First-principles data

[HSE06] IGZO (InGaZnO₄) [P2/m], oxygen vacancy complexed with an oxygen vacancy, ordered-cation model, O site with local environment Ga×2, Zn×2, mean 1.99 Å, and O site with local environment Ga×2, Zn×2, mean 1.99 Å, N↑ − N↓ equivalent to 1 μB at q = +1 and 0 μB at q = 0, q = +1 not in its lowest-energy configuration but a metastable one (remark: one charge is never the lowest (negative U); such values missed their lab check): relaxation energy (charge +1, from the geometry of charge 0) = 1.05 eV, Huang Rhys factor (charge +1, from the geometry of charge 0) = 63, effective phonon energy (charge +1, along the +1/0 configuration coordinate) = 13 meV, relaxation energy (charge 0, from the geometry of charge +1) = 1.05 eV, Huang Rhys factor (charge 0, from the geometry of charge +1) = 56, effective phonon energy (charge 0, along the +1/0 configuration coordinate) = 15 meV